Relaxed structures from a DFT study of In on Cd's site at the Cd core of the 30° Shockley partial in CdTe (F-43m)

They can include metastable forms and reference structures, such as a clean host or a free molecule. Learned potentials proposed many of the starting structures, and made any amorphous part.

The defect in the dipole's cell (Cd287InTe288, charge +1), relaxed in r2SCAN:
576
Lattice="24.8616 -22.7179 1.0841 23.4425 22.7179 -1.3517 0 0 18.5481" pbc="T T T"
Cd 33.18 11.875 -0.666
Te 30.521 10.886 -0.55
Cd 17.091 11.742 -0.553
Te 19.813 7.055 -0.49
Te 27.888 7.09 -0.453
Cd 30.542 8.065 -0.525
Te 22.479 10.843 -0.489
Cd 25.155 11.801 -0.488
Te 17.127 14.611 -0.549
Te 25.173 14.639 -0.464
Cd 19.823 15.548 -0.474
Cd 27.852 15.612 -0.506
Cd 27.949 4.263 -0.352
Cd 22.487 7.998 -0.448
Te 19.878 18.401 -0.39
Te 27.894 18.443 -0.422
Cd 22.579 19.371 -0.373
Te 30.869 -0.51 -0.127
Cd 17.448 0.373 -0.053
Cd 25.511 0.472 -0.133
Cd 33.463 0.518 -0.052
Te 20.358 -4.251 0.128
Cd 23.013 -3.311 0.062
Te 36.591 -4.203 0.175
Cd 31.093 -3.332 0.157
Te 33.904 -8.057 0.253
Te 17.767 -8.035 0.344
Cd 36.587 -7.159 0.305
Cd 15.045 -3.247 0.345
Cd 12.418 -7.074 0.613
Cd 39.364 -3.345 0.586
Te 9.739 -8.032 0.731
Te 12.4 -4.28 0.688
Cd 7.135 -3.283 0.847
Te 39.589 -0.486 0.896
Te 47.588 -0.503 0.853
Cd 44.95 0.472 0.915
Te 7.231 -0.451 0.962
Cd 4.598 0.498 1.085
Te 4.87 3.332 1.325
Cd 7.594 4.247 1.336
Cd 39.962 4.393 1.326
Te 7.654 7.104 1.441
Te 39.932 7.189 1.407
Cd 37.247 0.787 1.592
Te 13.12 3.175 1.617
Cd 10.373 7.965 1.554
Cd 34.539 8.137 1.628
Te 34.534 10.942 1.642
Cd 13.067 11.781 1.636
Te 37.256 3.532 1.655
Te 15.762 7.034 1.735
Cd 15.777 4.163 1.785
Te 31.906 7.11 1.785
Cd 18.442 7.968 1.821
Te 18.444 10.829 1.774
Te 26.505 10.865 1.829
Cd 21.127 11.77 1.828
Cd 29.174 11.835 1.773
Te 21.155 14.62 1.846
Te 29.182 14.661 1.806
Te 21.266 3.3 1.936
Cd 31.937 4.294 1.871
Te 23.86 7.078 1.877
Cd 26.525 8.032 1.864
Cd 23.841 15.579 1.858
Te 23.892 18.42 1.94
Cd 26.582 19.398 1.905
Cd 13.601 0.304 1.992
Te 29.314 3.293 1.968
Cd 23.927 4.241 1.972
Te 26.875 -0.495 2.191
Te 34.888 -0.486 2.235
Cd 21.507 0.473 2.176
Cd 29.51 0.474 2.188
Te 18.874 -0.486 2.26
Cd 24.403 -18.445 2.439
Te 24.389 -4.258 2.381
Cd 27.052 -3.328 2.372
Te 21.713 -19.42 2.511
Te 24.47 -15.609 2.526
Cd 27.159 -14.664 2.501
Te 27.174 -11.819 2.525
Cd 29.859 -10.901 2.544
Te 21.784 -8.027 2.542
Te 29.845 -8.045 2.5
Cd 24.452 -7.092 2.485
Te 32.495 -4.28 2.452
Cd 19.007 -3.309 2.454
Cd 35.159 -3.342 2.507
Cd 19.181 -14.61 2.621
Te 35.246 -11.876 2.625
Cd 21.824 -10.853 2.568
Te 37.94 -8.044 2.647
Cd 32.526 -7.15 2.569
Te 16.372 -4.286 2.629
Te 19.148 -11.796 2.665
Cd 16.421 -7.094 2.671
Cd 13.774 -10.846 2.847
Cd 40.647 -7.161 2.842
Te 13.755 -8.04 2.913
Te 40.68 -4.288 2.911
Cd 43.409 -3.367 3.007
Cd 11.123 -3.28 3.034
Cd 8.412 -7.075 3.058
Te 8.439 -4.258 3.147
Te 43.59 -0.52 3.217
Cd 40.99 0.524 3.237
Te 11.189 -0.475 3.323
Cd 8.579 0.531 3.261
Te 3.265 -0.478 3.396
Cd 0.621 0.479 3.448
Te 41.186 3.323 3.625
Te 8.948 3.342 3.662
Cd 38.593 8.129 3.74
Cd 11.719 4.17 3.865
Te 11.702 7.041 3.896
Te 35.905 7.223 3.939
Cd 35.854 4.435 3.989
Cd 14.397 7.949 4.047
Te 14.404 10.832 3.969
Cd 33.181 11.878 3.971
Te 17.213 3.281 4.147
Cd 30.545 8.062 4.107
Te 30.524 10.885 4.084
Cd 17.09 11.759 4.085
Te 17.119 14.626 4.082
Cd 27.853 15.613 4.131
Te 33.288 3.324 4.202
Cd 19.88 4.22 4.245
Te 19.817 7.068 4.154
Te 27.891 7.088 4.181
Cd 22.493 8.005 4.193
Te 22.48 10.849 4.15
Cd 25.157 11.803 4.15
Te 25.174 14.641 4.174
Cd 19.817 15.554 4.163
Te 19.87 18.406 4.24
Te 27.895 18.444 4.213
Te 25.308 3.296 4.299
Cd 27.954 4.26 4.28
Cd 22.573 19.37 4.263
Te 14.906 -0.505 4.503
Te 22.875 -0.483 4.502
Te 30.877 -0.51 4.512
Cd 25.519 0.47 4.5
Cd 33.476 0.529 4.546
Cd 17.525 0.47 4.583
Cd 28.41 -18.449 4.733
Te 28.42 -4.269 4.703
Cd 23.025 -3.312 4.696
Te 25.709 -19.406 4.753
Cd 20.435 -18.429 4.838
Te 28.488 -15.604 4.817
Cd 31.19 -14.685 4.849
Cd 25.831 -10.878 4.843
Te 25.803 -8.037 4.807
Cd 28.476 -7.114 4.811
Te 20.373 -4.26 4.77
Te 36.617 -4.213 4.824
Cd 31.088 -3.348 4.755
Te 20.471 -15.605 4.931
Cd 23.155 -14.649 4.85
Te 23.152 -11.816 4.883
Te 31.211 -11.828 4.863
Cd 33.91 -10.939 4.944
Te 33.913 -8.061 4.882
Cd 20.433 -7.083 4.865
Cd 15.029 -3.283 4.947
Cd 17.805 -10.854 4.993
Te 17.772 -8.041 4.984
Cd 36.589 -7.107 4.957
Te 15.124 -11.782 5.154
Cd 12.421 -7.083 5.249
Cd 39.329 -3.378 5.239
Te 12.396 -4.28 5.348
Te 9.739 -8.029 5.369
Cd 7.138 -3.288 5.477
Te 39.588 -0.503 5.537
Te 47.582 -0.503 5.49
Cd 44.942 0.469 5.548
Te 7.247 -0.454 5.585
Cd 4.611 0.498 5.721
Cd 12.491 0.298 5.824
Te 4.881 3.33 5.962
Cd 7.61 4.24 5.995
Cd 39.959 4.389 5.96
Te 39.932 7.186 6.044
Te 7.659 7.097 6.087
Cd 37.242 0.772 6.219
Te 13.035 3.165 6.183
Cd 10.381 7.946 6.237
Te 37.256 3.521 6.286
Cd 34.538 8.144 6.267
Te 34.535 10.948 6.281
Cd 13.062 11.782 6.277
Cd 15.743 4.072 6.441
Te 15.737 6.973 6.374
Te 31.903 7.121 6.426
Te 18.432 10.813 6.408
Cd 29.176 11.83 6.409
Te 29.18 14.656 6.442
Cd 31.931 4.306 6.51
Te 23.866 7.077 6.513
Cd 18.407 7.946 6.46
Cd 26.531 8.03 6.499
Te 26.507 10.863 6.466
Cd 21.115 11.762 6.465
Te 21.148 14.615 6.481
Cd 23.835 15.576 6.495
Cd 26.58 19.396 6.542
Te 21.277 3.298 6.578
Te 29.312 3.294 6.606
Cd 23.937 4.24 6.609
Te 23.888 18.419 6.576
Te 26.875 -0.492 6.831
Cd 21.52 0.469 6.809
Cd 29.514 0.473 6.815
Te 18.887 -0.479 6.892
Te 34.882 -0.502 6.851
Te 24.383 -4.258 7.025
Cd 27.044 -3.325 7.012
Te 21.712 -19.422 7.147
Cd 24.401 -18.446 7.076
Cd 27.158 -14.663 7.136
Te 29.847 -8.043 7.13
Cd 24.449 -7.092 7.123
Te 32.497 -4.273 7.074
Cd 35.181 -3.371 7.113
Cd 18.995 -3.306 7.073
Te 24.47 -15.61 7.163
Te 27.173 -11.819 7.16
Cd 21.823 -10.854 7.207
Cd 29.858 -10.896 7.175
Te 21.782 -8.028 7.185
Cd 32.529 -7.138 7.181
Cd 19.18 -14.612 7.26
Te 35.247 -11.89 7.271
Te 19.147 -11.798 7.305
Te 37.941 -8.054 7.287
Cd 16.423 -7.077 7.3
Te 16.362 -4.274 7.26
Cd 13.775 -10.84 7.484
Cd 40.642 -7.161 7.482
Te 13.759 -8.034 7.552
Te 40.692 -4.29 7.553
Cd 43.413 -3.367 7.646
Cd 8.408 -7.077 7.698
Cd 11.084 -3.22 7.665
Te 8.424 -4.263 7.786
Te 43.591 -0.519 7.856
Cd 8.643 0.423 7.901
Cd 40.989 0.522 7.859
Te 3.267 -0.48 8.027
Cd 0.623 0.477 8.081
Te 11.232 -0.488 8.153
Te 8.93 3.278 8.311
Te 41.185 3.32 8.26
Cd 38.593 8.13 8.375
Cd 11.704 4.023 8.524
Te 11.71 6.945 8.549
Cd 35.856 4.434 8.612
Te 35.906 7.223 8.575
Te 14.399 10.82 8.605
Cd 33.181 11.876 8.61
Cd 14.378 7.936 8.671
Cd 30.543 8.065 8.749
Te 30.522 10.887 8.725
Cd 17.086 11.75 8.719
Te 17.117 14.619 8.719
Te 17.201 3.229 8.789
Te 33.289 3.327 8.836
Te 19.813 7.056 8.781
Te 27.89 7.089 8.821
Cd 22.488 7.998 8.824
Te 22.479 10.844 8.783
Cd 25.155 11.8 8.784
Te 25.172 14.639 8.808
Cd 19.815 15.551 8.799
Cd 27.852 15.611 8.767
Te 25.309 3.297 8.94
Cd 19.851 4.204 8.871
Cd 27.955 4.261 8.916
Te 19.867 18.404 8.882
Te 27.893 18.443 8.851
Cd 22.57 19.37 8.901
Te 14.866 -0.556 8.965
Te 22.872 -0.481 9.146
Te 30.881 -0.509 9.146
Cd 25.516 0.47 9.138
Cd 33.482 0.528 9.14
Cd 17.449 0.373 9.22
Te 28.421 -4.27 9.34
Cd 23.016 -3.311 9.337
Te 25.708 -19.407 9.388
Cd 28.409 -18.45 9.364
Te 25.805 -8.038 9.443
Cd 28.478 -7.116 9.439
Te 20.361 -4.25 9.403
Cd 31.088 -3.348 9.364
Cd 20.433 -18.432 9.475
Te 28.484 -15.604 9.452
Cd 23.156 -14.65 9.487
Cd 31.181 -14.68 9.481
Te 23.154 -11.818 9.52
Te 31.208 -11.823 9.496
Cd 25.832 -10.879 9.479
Te 33.911 -8.049 9.507
Cd 20.428 -7.074 9.503
Te 36.62 -4.215 9.475
Te 20.473 -15.607 9.568
Cd 33.904 -10.923 9.569
Cd 17.805 -10.847 9.629
Te 17.768 -8.033 9.619
Cd 36.591 -7.109 9.587
Cd 15.046 -3.246 9.619
Te 15.125 -11.781 9.79
Cd 12.419 -7.073 9.888
Cd 39.333 -3.381 9.87
Te 9.74 -8.031 10.006
Te 12.402 -4.279 9.963
Cd 7.134 -3.283 10.121
Te 47.585 -0.503 10.126
Te 7.231 -0.451 10.235
Te 39.595 -0.507 10.17
Cd 44.946 0.469 10.183
Cd 4.597 0.497 10.359
Te 4.87 3.331 10.599
Cd 7.594 4.247 10.611
Cd 39.96 4.391 10.592
Te 7.654 7.104 10.716
Te 39.932 7.187 10.68
Cd 37.257 0.778 10.847
Cd 10.372 7.965 10.827
Te 13.12 3.175 10.891
Te 37.255 3.525 10.916
Cd 34.54 8.139 10.904
Te 34.535 10.943 10.919
Cd 13.067 11.778 10.915
Te 15.762 7.034 11.006
Te 18.444 10.83 11.042
Cd 29.174 11.835 11.047
Cd 15.777 4.164 11.057
Cd 31.935 4.302 11.146
Te 23.86 7.079 11.15
Te 31.905 7.118 11.066
Cd 18.442 7.969 11.092
Cd 26.526 8.032 11.136
Te 26.505 10.865 11.102
Cd 21.127 11.77 11.099
Te 21.154 14.621 11.116
Te 29.182 14.662 11.079
Cd 23.841 15.579 11.13
Te 21.266 3.3 11.209
Te 29.314 3.297 11.245
Cd 23.927 4.241 11.242
Te 23.89 18.42 11.212
Cd 26.58 19.398 11.177
Cd 13.601 0.304 11.265
Cd 21.508 0.473 11.448
Cd 29.512 0.477 11.438
Te 18.874 -0.486 11.534
Te 26.877 -0.493 11.469
Te 34.888 -0.493 11.472
Cd 27.05 -3.326 11.649
Cd 24.401 -18.446 11.713
Te 24.388 -4.258 11.661
Te 32.486 -4.283 11.703
Cd 35.146 -3.355 11.711
Cd 19.008 -3.309 11.728
Te 21.712 -19.423 11.785
Te 24.47 -15.61 11.801
Cd 27.158 -14.665 11.774
Te 27.173 -11.82 11.798
Cd 21.824 -10.854 11.842
Cd 29.858 -10.902 11.811
Te 21.784 -8.028 11.817
Te 29.843 -8.047 11.765
Cd 32.524 -7.154 11.807
Cd 24.452 -7.092 11.758
Cd 19.181 -14.611 11.894
Te 35.246 -11.875 11.893
Te 19.148 -11.797 11.939
Te 37.941 -8.048 11.927
Cd 16.422 -7.093 11.946
Te 16.373 -4.285 11.903
Cd 13.775 -10.845 12.122
Cd 40.649 -7.17 12.122
Te 13.756 -8.039 12.188
Te 40.678 -4.295 12.198
Cd 8.412 -7.074 12.332
Cd 43.408 -3.37 12.287
Cd 11.123 -3.279 12.307
Te 8.439 -4.258 12.42
Te 43.595 -0.522 12.493
Cd 8.578 0.531 12.535
Cd 41 0.527 12.479
Te 11.188 -0.475 12.596
Te 3.264 -0.478 12.67
Cd 0.62 0.479 12.72
Te 8.948 3.342 12.937
Te 41.181 3.32 12.897
Cd 38.594 8.126 13.012
Cd 11.718 4.169 13.138
Cd 35.863 4.427 13.248
Te 11.702 7.041 13.17
Te 35.907 7.215 13.214
Te 14.408 10.824 13.243
Cd 33.181 11.878 13.246
Cd 14.399 7.941 13.321
Te 17.212 3.28 13.42
Te 19.817 7.068 13.425
Cd 30.542 8.066 13.384
Te 22.48 10.849 13.422
Te 30.522 10.888 13.361
Cd 17.095 11.749 13.359
Cd 25.157 11.803 13.423
Te 17.128 14.617 13.356
Te 25.174 14.641 13.446
Cd 19.826 15.55 13.437
Cd 27.853 15.613 13.404
Te 33.293 3.324 13.481
Cd 19.879 4.22 13.517
Te 27.888 7.091 13.456
Cd 22.492 8.005 13.464
Te 19.874 18.403 13.516
Te 27.894 18.445 13.486
Cd 22.577 19.371 13.537
Te 25.304 3.299 13.574
Cd 27.949 4.264 13.551
Cd 33.465 0.525 13.729
Te 14.905 -0.505 13.776
Te 22.873 -0.482 13.777
Te 30.87 -0.498 13.79
Cd 25.515 0.474 13.771
Cd 17.524 0.47 13.856
Te 25.709 -19.405 14.027
Cd 28.409 -18.448 14.006
Te 20.371 -4.261 14.046
Te 28.429 -4.269 13.986
Cd 23.022 -3.311 13.973
Cd 31.083 -3.326 13.969
Cd 20.432 -18.43 14.111
Te 28.488 -15.602 14.09
Cd 31.189 -14.685 14.123
Cd 23.154 -14.649 14.124
Te 31.209 -11.825 14.136
Cd 25.832 -10.877 14.115
Te 33.905 -8.066 14.139
Te 25.807 -8.035 14.081
Cd 20.433 -7.084 14.14
Cd 28.481 -7.118 14.075
Te 36.611 -4.214 14.118
Te 20.47 -15.606 14.205
Te 23.153 -11.815 14.158
Cd 33.911 -10.954 14.213
Cd 36.587 -7.166 14.239
Cd 15.028 -3.283 14.221
Cd 17.805 -10.856 14.267
Te 17.772 -8.042 14.259
Te 15.124 -11.785 14.428
Cd 12.42 -7.083 14.524
Cd 39.372 -3.372 14.53
Te 9.738 -8.028 14.643
Te 12.396 -4.28 14.622
Cd 7.138 -3.287 14.75
Te 39.621 -0.509 14.81
Te 47.584 -0.503 14.765
Cd 44.947 0.472 14.822
Te 7.246 -0.454 14.859
Cd 4.611 0.498 14.994
Cd 12.49 0.298 15.097
Te 4.88 3.331 15.235
Cd 39.948 4.376 15.232
Cd 7.61 4.241 15.268
Te 39.925 7.174 15.317
Te 7.659 7.098 15.361
Cd 37.28 0.749 15.484
Te 13.034 3.165 15.457
Cd 10.382 7.942 15.511
Cd 34.538 8.139 15.54
Te 37.241 3.494 15.561
Te 15.739 6.969 15.649
Te 34.535 10.944 15.554
Cd 13.067 11.761 15.553
Cd 15.743 4.068 15.715
Te 31.903 7.117 15.701
Cd 18.409 7.941 15.734
Te 18.436 10.808 15.683
Te 26.505 10.865 15.74
Cd 21.118 11.759 15.739
Cd 29.174 11.832 15.684
Te 29.178 14.658 15.716
Cd 31.927 4.303 15.787
Te 23.863 7.079 15.787
Cd 26.528 8.032 15.774
Te 21.153 14.612 15.756
Cd 23.839 15.576 15.769
Te 23.892 18.418 15.849
Cd 26.584 19.397 15.815
Te 21.274 3.299 15.852
Te 29.307 3.301 15.882
Cd 23.932 4.243 15.883
Te 26.869 -0.49 16.105
Te 34.88 -0.499 16.14
Cd 21.517 0.471 16.082
Cd 29.501 0.485 16.092
Te 18.884 -0.48 16.166
Cd 24.401 -18.443 16.35
Te 24.386 -4.258 16.3
Te 32.507 -4.274 16.349
Cd 18.992 -3.306 16.348
Cd 27.044 -3.32 16.289
Te 21.711 -19.42 16.421
Te 24.471 -15.607 16.436
Cd 27.16 -14.658 16.409
Te 27.178 -11.812 16.434
Cd 29.863 -10.89 16.449
Te 29.855 -8.028 16.405
Cd 24.451 -7.093 16.398
In 35.173 -3.347 16.379
Cd 19.175 -14.618 16.533
Te 35.247 -11.891 16.545
Cd 21.822 -10.856 16.481
Te 21.783 -8.029 16.459
Cd 32.552 -7.196 16.461
Te 16.359 -4.275 16.534
Te 19.146 -11.803 16.579
Te 37.955 -8.066 16.562
Cd 16.422 -7.079 16.574
Cd 13.774 -10.842 16.758
Te 13.758 -8.037 16.826
Cd 40.662 -7.181 16.761
Te 40.704 -4.306 16.839
Cd 43.429 -3.368 16.925
Cd 11.083 -3.22 16.938
Cd 8.407 -7.077 16.972
Te 8.423 -4.262 17.059
Te 43.6 -0.521 17.132
Cd 41.008 0.533 17.146
Cd 8.642 0.423 17.174
Te 3.269 -0.479 17.301
Te 11.231 -0.489 17.427
Cd 0.624 0.479 17.356
Te 41.184 3.328 17.535
Te 8.93 3.278 17.585
Cd 38.592 8.126 17.649
Cd 11.704 4.022 17.798
Te 11.71 6.944 17.823
Te 35.905 7.214 17.846
Cd 35.858 4.426 17.899
Cd 14.379 7.929 17.947
Te 14.403 10.813 17.882
Te 17.2 3.228 18.065
Te 33.294 3.304 18.104
Cd 19.85 4.203 18.147
Te 14.865 -0.557 18.239
Te 25.304 3.298 18.214
Te 22.868 -0.481 18.419
Cd 28.409 -18.449 18.638
Te 28.437 -4.271 18.607
Te 25.709 -19.405 18.661
Cd 20.436 -18.428 18.749
Te 28.483 -15.603 18.725
Te 25.81 -8.036 18.717
Cd 28.483 -7.119 18.726
Te 20.473 -15.604 18.842
Cd 31.181 -14.68 18.755
Cd 23.157 -14.648 18.761
Te 23.155 -11.815 18.794
Te 31.205 -11.821 18.772
Cd 25.834 -10.877 18.754
Cd 33.904 -10.938 18.849
Cd 20.427 -7.075 18.777
Cd 17.803 -10.849 18.903
Te 15.123 -11.785 19.063
